Calculated properties

tetragonal AlGeInSb₄Zn(100) (I-4) by r²SCAN => γ_surf 0.63 J/m2
Pt2Ga2O7 (C2/m), (10-1) surface by r²SCAN => γ_surf 1.06 J/m2